DFT results

Calculations on Pt2Si (space group P-62m) with DFT-LDA yield a DOS near EF (about ±0.4 eV) of 0.216 states/eV per atom.

With r2SCAN meta-GGA, we obtain for Mg3InLa2PtLi (space group Cm) a DOS near EF (about ±0.4 eV) of 0.598 states/eV per atom.

Calculations on Ti6O7 (space group C2/m) with GGA-PBEsol yield a DOS near EF (about ±0.4 eV) of 0.375 states/eV per atom.

Calculations on vanadium incorporated on the Nb sublattice in Hf4NbC4 (space group I4/m) (1/4 substitution) with r2SCAN meta-GGA (remark: doubtful) yield a DOS near EF (about ±0.4 eV) of 0.353 states/eV per atom, a total spin magnetic moment of the cell of 1.607 Bohr magnetons and a largest local magnetic moment (spin contribution) of 1.548 Bohr magnetons.

Calculations on Ag incorporated on the Pt sublattice (Ag_Pt) in ZrTi2PtSi4 (space group Pm) (1/4 substitution) with r2SCAN-L yield a DOS near EF (about ±0.4 eV) of 0.568 states/eV per atom.

Calculations on Ni incorporated on the Ag sublattice (Ni_Ag) in LaAg4Zn (space group F-43m) (1/16 substitution) with GGA-PBEsol yield a DOS near EF (about ±0.4 eV) of 0.490 states/eV per atom.

With GGA-PBEsol, we obtain for Y incorporated on the Sr sublattice (Y_Sr) (12-fold site) in Sr6ZnIn (space group C2/m) (1/24 substitution) a DOS near EF (about ±0.4 eV) of 1.022 states/eV per atom.

Calculations on Ag incorporated on the Zn sublattice (Ag_Zn) (site 1 of 2) in La4Zn3Si5 (space group P-6m2) (1/9 substitution) with GGA-PBEsol yield a DOS near EF (about ±0.4 eV) of 0.479 states/eV per atom.

With GGA-PBEsol, we obtain for Sr2Rh4Sn3Sb (space group C222) a DOS near EF (about ±0.4 eV) of 0.560 states/eV per atom.

Calculations on neutral antisite Si on the Au sublattice (Si_Au) in AuCu4Si (space group C2/m) (24-atom simulation cell) with HSE06 hybrid DFT yield a DOS near EF (about ±0.4 eV) of 0.249 states/eV per atom.

With GGA-PBEsol, we obtain for Au substituting for Fe (site 2 of 4) in Fe13Ge3 (space group Pm-3m) (1 in 26) a DOS near EF (about ±0.4 eV) of 0.953 states/eV per atom, a spin polarization ratio near the Fermi energy of -8.14 % and a largest local magnetic moment (spin contribution) of 2.535 Bohr magnetons.

Calculations on La incorporated on the Ba sublattice (La_Ba) in BaCuSn (space group P4/nmm) (1/8 substitution) with GGA-PBEsol yield a DOS near EF (about ±0.4 eV) of 0.583 states/eV per atom.

Calculations on Zn incorporated on the Co sublattice (Zn_Co) in TlCoF6 (space group R-3) (1/4 substitution) with GGA-PBEsol yield a DOS near EF (about ±0.4 eV) of 0.402 states/eV per atom, a spin polarization ratio near the Fermi energy of -79.15 %, a total spin magnetic moment of the cell of 13 Bohr magnetons and a largest local magnetic moment (spin contribution) of 3.140 Bohr magnetons.

Calculations on Si incorporated on the Al sublattice (Si_Al) in TiCu3Al2 (space group P63/mmc) (1/12 substitution) with HSE06 hybrid DFT yield a DOS near EF (about ±0.4 eV) of 0.356 states/eV per atom.

Calculations on a neutral B interstitial defect (B_i) in MgPt5Ag2 (space group C2/m) (32-atom simulation cell) with HSE06 hybrid DFT yield a DOS near EF (about ±0.4 eV) of 0.459 states/eV per atom.

Calculations on CaAg5F8 (space group I-4) with r2SCAN meta-GGA yield a DOS near EF (about ±0.4 eV) of 0.477 states/eV per atom.

With GGA-PBEsol, we obtain for H incorporated on the O sublattice (H_O) (4-fold site) in CaCu2O3 (space group Pmmn) (4.17% H-doped) a DOS near EF (about ±0.4 eV) of 0.281 states/eV per atom.

Calculations on a neutral Tl vacancy (V_Tl) in CaTl3 (space group Pm-3m) (32-atom simulation cell) with GGA-PBEsol (remark: doubtful) yield a DOS near EF (about ±0.4 eV) of 0.599 states/eV per atom.

With r2SCAN meta-GGA, we obtain for Sr2Pd3ZnSi4 (space group P-4m2) a DOS near EF (about ±0.4 eV) of 0.382 states/eV per atom.

With SOGGA, we obtain for Ba2NdCu2NbO8 (space group P4/mmm) a DOS near EF (about ±0.4 eV) of 0.494 states/eV per atom, a spin polarization ratio near the Fermi energy of 74.13 % and a largest local magnetic moment (spin contribution) of 2.628 Bohr magnetons. In the lab, Ba2NdCu2NbO8 (phase not stated) shows an ordered moment of 0.74 μB (powder, for Nd, along c, saturation moment, neutron diffraction).

With r2SCAN meta-GGA, we obtain for Hf substituting for Ti in ZrTiSe3Te (space group P3m1) (1 in 4) (remark: doubtful) a DOS near EF (about ±0.4 eV) of 0.233 states/eV per atom.

Calculations on Sc2NbPt9 (space group P4/mmm) with DFT-LDA yield a DOS near EF (about ±0.4 eV) of 0.410 states/eV per atom.

Calculations on Lu incorporated on the Ru sublattice (Lu_Ru) in CsCl-type RuAl (1/16 substitution) with DFT-LDA yield a DOS near EF (about ±0.4 eV) of 0.766 states/eV per atom.

With r2SCAN meta-GGA, we obtain for SrRuNiO6 (space group P312) a DOS near EF (about ±0.4 eV) of 0.317 states/eV per atom, a spin polarization ratio near the Fermi energy of 93.46 % and a largest local magnetic moment (spin contribution) of 1.328 Bohr magnetons.

With r2SCAN meta-GGA, we obtain for N incorporated on the O sublattice (N_O) in MgLa2YO (space group P4/mmm) (1/6 substitution) a DOS near EF (about ±0.4 eV) of 0.804 states/eV per atom.

Calculations on Re substituting for Mn (next to 6 Al and 6 Mn) in γ2-Mn5Al8 (space group R3m) (1 in 10) with GGA-PBEsol (remark: doubtful) yield a DOS near EF (about ±0.4 eV) of 0.650 states/eV per atom, a spin polarization ratio near the Fermi energy of 1.04 %, a total spin magnetic moment of the cell of 0.117 Bohr magnetons and a largest local magnetic moment (spin contribution) of 1.236 Bohr magnetons.

Calculations on Au substituting for Ta in D022 TaAl3 (space group I4/mmm) (1 in 9) with r2SCAN meta-GGA yield a DOS near EF (about ±0.4 eV) of 0.205 states/eV per atom.

Calculations on La2Ga2Sn (space group P4/mbm) with HSE03 yield a DOS near EF (about ±0.4 eV) of 0.465 states/eV per atom.

Calculations on Sr substituting for Ba in BaSi2 (space group R-3m) (1 in 8) with mBEEF yield a DOS near EF (about ±0.4 eV) of 0.218 states/eV per atom.

Calculations on Ga substituting for Sn (8-fold site) in BaPtSn3 (space group I4mm) (1 in 15) with GGA-PBEsol yield a DOS near EF (about ±0.4 eV) of 0.347 states/eV per atom.

With r2SCAN+SOC, we obtain for BaPd5Ga2 (space group Immm) a DOS near EF (about ±0.4 eV) of 0.300 states/eV per atom.

With MS0, we obtain for TiMnCu4In2 (space group P4/mmm) a DOS near EF (about ±0.4 eV) of 0.385 states/eV per atom, a spin polarization ratio near the Fermi energy of 10.41 % and a largest local magnetic moment (spin contribution) of 3.977 Bohr magnetons.